Simulation summary

In the lab, unstrained Co2MnGa (L21, Fm-3m) shows a saturation moment per atom of 1.01 μB (spontaneous magnetisation at 4.2 or 5 K).
Task: estimate the MGGAC result for Heusler Co2MnGa [Fm-3m] (uniaxial strain ∥ [110]: -2.4%, transverse dimensions constant).
Answer: magnetic moment 1.08 μB per atom

Task: estimate the MGGAC result for YPd2Bi [Pm-3m] (remark: doubtful).
Answer: density of states within about 0.4 eV of the Fermi level 0.362 states/eV per atom